HSE12 predicts that gold substituting for cobalt (4-fold site) in cubic Co7Ti4Ge6 (Im-3m) (1 in 14) has a density of electronic states g(E) within roughly 0.4 eV on either side of the Fermi level of 0.342 states/eV per atom. PBEsol predicts that a neutral iron antisite on the nickel site (site 4 of 5) in tetragonal Ni14FeMo (P4/mmm) (32-atom cell) has a mean outward NN displacement Δr around the defect of -0.002 angstrom and a greatest distance moved by any host atom of 0.009 angstrom. rev-vdW-DF2 gives carbon substituting for boron in trigonal Mg2B (P-3m1) (1 in 18) (remark: doubtful: it includes the strain energy of another functional's geometry) an energy of substitution of 0.8 eV. HSE06 gives hexagonal RhSc6As2(10-10) surface (P-62m) (6.3 Å film) (remark: doubtful: it includes the strain energy of another functional's geometry) an E_surf of 0.9 J/m². EAM (force field) gives the (11-20) surface of CoNiCu6 (P3m1) (6.2 Å film) an E_surf of 1.8 J/m². MACE-MPA-0 (machine-learned potential) predicts that the neutral hydrogen interstitial in rhombohedral TiIn3Y3S8 (R-3m) (30-atom cell, from the pure elements) has a ΔEf of 0.6 eV. r2SCAN+D3(BJ)-ATM predicts that the neutral copper interstitial in rhombohedral TiHf2Te6 (R-3) (36-atom cell) has a density of electronic states g(E) within roughly 0.4 eV on either side of the Fermi level of 0.406 states/eV per atom. PBEsol predicts that As substituting for Si in Pd13Si2 (P-1) (1 in 4) has a density of electronic states g(E) within roughly 0.4 eV on either side of the Fermi level of 0.868 states/eV per atom.